When hafnium-site tungsten in monoclinic HfO₂ [P2₁/c] (charge 0, spin 1, about C1 symmetry, nucleus: W with 7 O at 2.02 to 2.19 Å, part of the defect and with the most spin) is calculated with DD-PBE0 on HSE06 geometries (remark: transition-metal guests' couplings missed their lab check; much of the isotropic part may be the PAW potential's error; the PAW potential made test molecules' isotropic parts too large; the orbital term is left out, and may be large; the isotropic part lacks core polarization), the A_iso(¹⁸³W) is -197 MHz.
We ran PBEsol on HSE06 geometries on a defect pair of indium-site tungsten and a vacancy on the gallium sublattice in InGaZnO₄ [P2/m] (Ga and Zn ordered in rows, charge +1, spin 1/2, on the In site with 6 O at a mean 2.19 Å, about C1 symmetry, nucleus: W with 7 O at 1.79 to 2.41 Å, part of the defect, 4.52 Å from the atom with the most spin) (remark: transition-metal guests' couplings missed their lab check; not fully relaxed; the PAW potential made test molecules' isotropic parts too large; the isotropic part lacks core polarization) and found that its A_iso(¹⁸³W) is -0.12 MHz.